Simulation summary

Within r²SCAN, orthorhombic Ti4Si3Pt (Cmmm) is found to have a mass per unit volume of 6.748 g/cm3, a ⟨dNN⟩ of 2.678 Å, a unit-cell edge length a of 7.609 Å, a cell parameter along the b axis of 7.611 Å, a unit-cell parameter c of 4.001 Å and an average Pt-site bond length (12 nearest neighbors) of 2.745 Å.
Within MACE-MPA-0 (machine-learned potential), rhombohedral SrLa2HfO6 (R3) is found to have a G_VRH of 47.56 GPa, a VRH-averaged elastic modulus E of 124.2 GPa, an elastic stiffness coefficient c11 of 205.7 GPa, an elastic stiffness coefficient c12 of 106.1 GPa, an elastic stiffness coefficient c13 of 63.67 GPa and an elastic stiffness coefficient c33 of 128.8 GPa.
Within rVV10, trigonal K2Ga2S3Te (P3m1) (pressurized to 1 GPa) is found to have a mass per unit volume of 3.049 g/cm3, a ⟨dNN⟩ of 2.693 Å and an average K-site bond length (4 nearest neighbors) of 3.204 Å.
monoclinic Ba2Bi2S5 (C2/m) was studied in r²SCAN+D3(BJ)-ATM, where its theoretical VBM–CBM gap equals 1.7 eV.